Calculated properties

rock-salt YS (Fm-3m), -0.8% biaxial strain in the (001) plane by r²SCAN => basal-plane resistivity scaling figure of merit (ρ0λ) 9.827 10⁻¹⁶ Ω m², ρλ along the c-axis 10.20 10⁻¹⁶ Ω m², ΔE vs. the undeformed cell 2.276 meV atom⁻¹, mean biaxial stress (tension positive) -2.224 GPa
AuCu3-type YIn3 (Pm-3m), +1.5% biaxial strain in the (001) plane, other dimensions held by GGA-PBEsol => basal-plane resistivity scaling figure of merit (ρ0λ) 11.93 10⁻¹⁶ Ω m², ρλ along the c-axis 10.19 10⁻¹⁶ Ω m², ΔE vs. the undeformed cell 4.987 meV atom⁻¹, mean biaxial stress (tension positive) 2.142 GPa
hexagonal LaPd2 (P6/mmm), on the lattice of LaCu2 by GGA-PBEsol => basal-plane resistivity scaling figure of merit (ρ0λ) 13.25 10⁻¹⁶ Ω m², ρλ along the c-axis 14.29 10⁻¹⁶ Ω m²
hexagonal MoVN2 (P-6m2) by GGA-PBEsol => basal-plane resistivity scaling figure of merit (ρ0λ) 8.194 10⁻¹⁶ Ω m², ρλ along the c-axis 108.7 10⁻¹⁶ Ω m²
HfAl2 (I4/mmm), on the lattice of TiAl2 by GGA-PBEsol => basal-plane resistivity scaling figure of merit (ρ0λ) 11.71 10⁻¹⁶ Ω m², ρλ along the c-axis 11.71 10⁻¹⁶ Ω m²
fluorite-type NbH2 (Fm-3m), +1.2% uniaxial strain along [001] by RPBE => basal-plane resistivity scaling figure of merit (ρ0λ) 8.312 10⁻¹⁶ Ω m², ρλ along the c-axis 7.635 10⁻¹⁶ Ω m²
L12 MgAg3 (Pm-3m), -2.4% biaxial strain in the (001) plane, other dimensions held by r²SCAN => basal-plane resistivity scaling figure of merit (ρ0λ) 8.659 10⁻¹⁶ Ω m², ρλ along the c-axis 8.303 10⁻¹⁶ Ω m², mean biaxial stress (tension positive) -5.124 GPa
beta-brass (CuZn) (Pm-3m), +1% biaxial strain in the (111) plane by r²SCAN => basal-plane resistivity scaling figure of merit (ρ0λ) 7.149 10⁻¹⁶ Ω m², ρλ along the c-axis 7.093 10⁻¹⁶ Ω m², ΔE vs. the undeformed cell 2.062 meV atom⁻¹, mean biaxial stress (tension positive) 2.683 GPa